Computed values

| compound | space group | case | theory | In-As bond length (most elongated bond of this type) under a tensile strain of 0% [Å] | In-As bond length (most elongated bond of this type) under a tensile strain of 1% [Å] | In-As bond length (most elongated bond of this type) under a tensile strain of 2.5% [Å] | In-As bond length (most elongated bond of this type) under a tensile strain of 5% [Å] | In-As bond length (most elongated bond of this type) under a tensile strain of 7.5% [Å] | In-As bond length (most elongated bond of this type) under a tensile strain of 10% [Å] |
|---|---|---|---|---|---|---|---|---|---|
| indium arsenide (InAs) | F-43m | relaxed [100] tensile loading at a fixed hydrostatic pressure of 8 GPa, with the pressurized crystal as the stress and strain reference | DFT (r2SCAN) | 2.552 | 2.553 | 2.556 | 2.562 | 2.569 | 2.578 |